In3AlNAs3 (P3m1), on the lattice of Ga3AlNAs3 / SCAN / DOS near E_F (about ±0.2 eV) 0.064 states/eV per atom
Li3LaAs2 (P-3m1) / DFT-HSE06 / E_onset (α = 10 μm⁻¹) 1.630 eV / R(589 nm) 35.36 % / refractive index at a wavelength of 589 nm 3.680 / imaginary part of the refractive index at 589 nm 0.933 / refractive index at a wavelength of 193 nm 1.630 / imaginary part of the refractive index at 193 nm 2.313